Simulation summary

Q: What does r²SCAN with a full core hole give for an O atom (neighbours Ga at 1.84 Å (which has 4 O), Ga at 1.84 Å (4 O), Zn at 1.93 Å (4 O)) in reduced-density amorphous InGaZnO₄ (ρ = 5.53 g cm⁻³) (defect-free, melt-quenched sample 3, broadened by 1 eV, energy scale aligned to the experimental peak of ZnO) (remark: such values missed their lab check; a learned potential made the glass)?
A: The oxygen K-edge photoabsorption onset (defined by σ reaching 0.25 Mb) is 532.48 eV, the O K-edge XAS intensity-weighted average energy (IWAE, 528–548 eV) is 538.89 eV, the O K-edge XANES peak energy (peak 1 of 4) is 535.0 eV, the O K-edge XAS peak position (peak 2 of 4) is 538.3 eV, the O K-edge XANES peak position (peak 3 of 4) is 541.9 eV and the location of the 4th of 4 maxima in the O K-edge absorption cross-section is 545.6 eV.

Task: estimate the r²SCAN with half a core hole result for an O atom (neighbours In at 2.07 Å (which has 5 O), In at 2.10 Å (6 O), In at 2.10 Å (6 O)) in amorphous InGaZnO_x (In/Ga/Zn molar ratio 10/1/1) (defect-free, melt-quenched sample 2, broadened by 1 eV, energy scale aligned to the experimental peak of ZnO) (remark: such values missed their lab check; a learned potential made the glass).
Answer: oxygen K-edge photoabsorption onset (defined by σ reaching 0.25 Mb) 531.31 eV, O K-edge XAS intensity-weighted average energy (IWAE, 528–548 eV) 538.17 eV, O K-edge XANES peak energy (peak 1 of 2) 533.6 eV and O K-edge XAS peak position (peak 2 of 2) 539.0 eV

Q: What does LAK with a full core hole on r²SCAN geometries give for an O atom (neighbours Ga at 1.83 Å (which has 4 O), Ga at 1.86 Å (3 O), Zn at 1.93 Å (4 O); 2.71 Å from the defect) at an O vacancy (charge 0; the missing O was bonded to 3 In and 1 Ga; nearest metals Ga at 1.8 Å, In at 2.0 Å, In at 2.4 Å, In at 2.5 Å and Ga at 3.5 Å) in amorphous InGaZnO_x (In/Ga/Zn molar ratio 2/1/2) (broadened by 1 eV, energy scale aligned to the experimental peak of ZnO) (remark: such values missed their lab check; a learned potential made the glass)?
A: The oxygen K-edge photoabsorption onset (defined by σ reaching 0.25 Mb) is 532.32 eV, the O K-edge XAS intensity-weighted average energy (IWAE, 528–548 eV) is 539.14 eV, the O K-edge XANES peak energy (peak 1 of 4) is 534.7 eV, the O K-edge XAS peak position (peak 2 of 4) is 538.3 eV, the O K-edge XANES peak position (peak 3 of 4) is 540.4 eV and the location of the 4th of 4 maxima in the O K-edge absorption cross-section is 543.7 eV.

Task: estimate the r²SCAN with half a core hole result for an O atom (neighbours Zn at 1.98 Å (which has 4 O), Zn at 2.00 Å (4 O), In at 2.14 Å (6 O), Zn at 2.16 Å (4 O)) in amorphous indium-zinc oxide (1:1 In:Zn) (defect-free, melt-quenched sample 3, broadened by 1 eV, energy scale aligned to the experimental peak of ZnO) (remark: such values missed their lab check; a learned potential made the glass).
Answer: oxygen K-edge photoabsorption onset (defined by σ reaching 0.25 Mb) 531.50 eV, O K-edge XAS intensity-weighted average energy (IWAE, 528–548 eV) 538.50 eV, O K-edge XANES peak energy (peak 1 of 3) 533.7 eV, O K-edge XAS peak position (peak 2 of 3) 535.4 eV and O K-edge XANES peak position (peak 3 of 3) 539.2 eV

Q: What does r²SCAN with a full core hole give for an O atom (neighbours Ga at 1.82 Å (which has 4 O), Zn at 1.92 Å (4 O), Zn at 1.93 Å (4 O)) in amorphous InGaZnO_x (In/Ga/Zn molar ratio 1/2/1) (defect-free, quenched sample 2, rearranged to a lower-energy structure, broadened by 1 eV, energy axis aligned to the experimental ZnO peak) (remark: such values missed their lab check; a learned potential made the glass)?
A: The oxygen K-edge photoabsorption onset (defined by σ reaching 0.25 Mb) is 532.32 eV, the O K-edge XAS intensity-weighted average energy (IWAE, 528–548 eV) is 538.87 eV, the O K-edge XANES peak energy (peak 1 of 3) is 534.4 eV, the O K-edge XAS peak position (peak 2 of 3) is 537.3 eV and the O K-edge XANES peak position (peak 3 of 3) is 546.3 eV.

Task: estimate the LAK with a full core hole on r²SCAN geometries result for an O atom (of a hydroxyl; neighbours Ga at 1.84 Å (which has 4 O), Ga at 1.87 Å (5 O); H at 1.006 Å; 1.01 Å from the defect) at interstitial H (charge +1; as a hydroxyl; nearest metals Ga at 2.3 Å, Ga at 2.4 Å, Ga at 2.4 Å, Ga at 2.8 Å and Ga at 3.0 Å) in a-Ga₂O₃ (broadened by 1 eV, energy scale aligned to the experimental peak of ZnO) (remark: such values missed their lab check; a learned potential made the glass).
Answer: oxygen K-edge photoabsorption onset (defined by σ reaching 0.25 Mb) 534.38 eV, O K-edge XAS intensity-weighted average energy (IWAE, 528–548 eV) 540.07 eV, O K-edge XANES peak energy (peak 1 of 2) 537.3 eV and O K-edge XAS peak position (peak 2 of 2) 540.3 eV

Task: estimate the r²SCAN with half a core hole result for an O atom (neighbours Zn at 1.96 Å (which has 4 O), Zn at 1.97 Å (4 O), Zn at 2.04 Å (4 O), In at 2.10 Å (6 O)) in amorphous indium-zinc oxide (1:3 In:Zn) (defect-free, melt-quenched sample 3, broadened by 1 eV, energy scale aligned to the experimental peak of ZnO) (remark: such values missed their lab check; a learned potential made the glass).
Answer: oxygen K-edge photoabsorption onset (defined by σ reaching 0.25 Mb) 531.63 eV, O K-edge XAS intensity-weighted average energy (IWAE, 528–548 eV) 538.89 eV, O K-edge XANES peak energy (peak 1 of 2) 533.9 eV and O K-edge XAS peak position (peak 2 of 2) 539.0 eV

Task: estimate the r²SCAN with half a core hole result for an O atom (neighbours Zn at 1.88 Å (which has 4 O), Zn at 2.00 Å (5 O), In at 2.13 Å (7 O), Zn at 2.32 Å (5 O)) in amorphous InGaZnO_x (In/Ga/Zn molar ratio 5/1/6) (defect-free, melt-quenched sample 1, broadened by 1 eV, energy scale aligned to the experimental peak of ZnO) (remark: such values missed their lab check; a learned potential made the glass).
Answer: oxygen K-edge photoabsorption onset (defined by σ reaching 0.25 Mb) 531.50 eV, O K-edge XAS intensity-weighted average energy (IWAE, 528–548 eV) 538.75 eV, O K-edge XANES peak energy (peak 1 of 2) 534.9 eV and O K-edge XAS peak position (peak 2 of 2) 539.2 eV